Simulation summary

Within ωB97M-V//ωB97X-D3(BJ), the gas-phase dissociation SiHMeCl2⁺ → SiMeCl2⁺ + H (remark: not checked against measurements) is found to have a dissociation energy at 0 K of 0.53 eV.
the gas-phase dissociation W(tBu)F5⁺ (in loosely held pieces) → W(tBu)F4 + F⁺ was studied in ωB97M-V//ωB97X-D3(BJ) (remark: not checked against measurements), where its dissociation energy at 0 K equals 13.65 eV.
Within ωB97M-V//ωB97X-D3(BJ), the gas-phase dissociation SiF3(SMe)⁻ (in loosely held pieces) → SiF2(SMe)⁻ + F (remark: not checked against measurements) is found to have a dissociation energy at 0 K of 5.22 eV.
Within ωB97M-V//ωB97X-D3(BJ), the gas-phase dissociation Mo(NtBu)Br⁺ → MoBr⁺ + NtBu (remark: not checked against measurements) is found to have a dissociation energy at 0 K of 5.13 eV.
the gas-phase dissociation GeH2(OMe2)⁻ (in loosely held pieces) → GeH(OMe2) + H⁻ was studied in ωB97M-V//ωB97X-D3(BJ) (remark: not checked against measurements), where its dissociation energy at 0 K equals 2.80 eV.
Within ωB97M-V//ωB97X-D3(BJ), the breakup of the free negative ion BHI2⁻ into BHI⁻ and I fragments (remark: not checked against measurements) is found to have a dissociation energy at 0 K of 3.22 eV.
the gas-phase dissociation Hf(NMe2)3(OMe)⁺ → Hf(NMe2)3 + OCH3⁺ (rearranged) was studied in ωB97M-V//ωB97X-D3(BJ) (remark: not checked against measurements), where its dissociation energy at 0 K equals 5.45 eV.
Within ωB97M-V//ωB97X-D3(BJ), the gas-phase fragmentation of WCl⁺ to Cl⁺ and neutral W (remark: not checked against measurements; includes a large, rough spin-orbit shift; a ground state's spin is unsure) is found to have a dissociation energy at 0 K of 9.36 eV.